Calculated properties

non-crystalline N-Si-H (40 at.% Si and 5 at.% H, balance N, ρ = 2.577 g/cm³) by r2SCAN with HSE06's shift (remark: a learned potential made the glass; this method failed a lab check: refractive index) → refractive index at a wavelength of 633 nm 1.983
non-crystalline Sn₀.₆₉In₀.₂₃Zn₀.₀₈O₁.₈ by DFT (r2SCAN) (remark: a learned potential made the glass) → ε(0) 15.1